Calculated properties

r2SCAN on HSE06 geometries gives an O interstitial next to a Cl atom occupying an O lattice site in baddeleyite (zirconium dioxide) (q = -2, S = 1/2, 3-fold coordinated O site with a mean Zr–O distance of 2.09 Å, approximate C1 symmetry) a net unpaired spin on all chlorine atoms combined of 0.01 electrons, a net unpaired spin on all oxygen atoms combined of 0.27 electrons and a net unpaired spin on all zirconium atoms combined of 0.71 electrons.